Crystal	System	Theory	Remark	Result
C2H5(a) → C2H4(a) + H(a) on the Rh(100) facet	-	rev-vdW-DF2	this method missed its lab check	activation energy from the adsorbed reactant 0.23 eV
reaction Ir(MeCp)(cod)* → Ir(cyclo[C(CH2)CHCHCHCH])(cod)* + H* on Ir(111) precovered with 5.0 O per nm²	1.61 nm² cell, cod: 1,5-cyclooctadiene	r2SCAN+rVV10//rev-vdW-DF2	the same calculation in rev-vdW-DF2 missed its lab check on clean surfaces' barriers	activation energy from the adsorbed reactant 0.56 eV; difference in gas-referenced transition-state energy between the covered and clean surfaces (covered − clean) -0.21 eV
elementary step CC(O)CC(CF3)O* → CCCC(CF3)O* + O* on the Al/Cu-terminated θ-CuAl2(101) surface	-	r2SCAN+rVV10//rev-vdW-DF2	the same calculation in rev-vdW-DF2 missed its lab check; the surface itself rearranges	activation energy from the adsorbed reactant 1.15 eV
the reaction Al(C2H5)(hfac)* → Al(C2H5)* + hfac* on Al/Cu-terminated η2-CuAl(001) (axes b < c < a)	hfac: hexafluoroacetylacetonate	r2SCAN+rVV10//rev-vdW-DF2	the same calculation in rev-vdW-DF2 missed its lab check; only an estimate, as no saddle converged; further bonds break past the saddle	activation energy from the adsorbed reactant 2.06 eV
reaction Ni(tmeda)Cl2* → NiCl2* + tmeda* on Al/Ni-terminated NiAl(110) precovered with 11.0 H per nm²	1.64 nm² cell, tmeda: tetramethylethylenediamine	optB88-vdW//rev-vdW-DF2	the same calculation in rev-vdW-DF2 missed its lab check on clean surfaces' barriers; only an estimate, as no saddle converged	activation energy from the adsorbed reactant 0.67 eV
Ru(CH2CHCHCH2)(CO)3* → Ru(CH2CHCHCH2)(CO)2* + CO* on NH-precovered Ru(0001) (7.5 NH/nm²)	slab area 1.59 × 10⁻¹⁴ cm² per cell	optB88-vdW//rev-vdW-DF2	the same calculation in rev-vdW-DF2 missed its lab check on clean surfaces' barriers; a ligand is bound by another atom than usual; the layer has a lower arrangement that the search missed	activation energy from the adsorbed reactant 0.12 eV
adsorbed cyclo[CH(SiI2)CHCHCHCH] → adsorbed cyclopentadienyl + adsorbed SiI2 on ScSi(010), Sc/Si-terminated, axes c < a < b	-	rev-vdW-DF2	this method missed its lab check; a reactant or product has no intact minimum; further bonds break past the saddle	activation energy from the adsorbed reactant 0.52 eV
(CH3)2NNH2* → N(CH3)2* + NH2* on NH-precovered Mo(110) (10.7 NH/nm²)	slab area 1.12 × 10⁻¹⁴ cm² per cell	rev-vdW-DF2	this method missed its lab check on clean surfaces' barriers; further bonds break past the saddle	activation energy from the adsorbed reactant 0.73 eV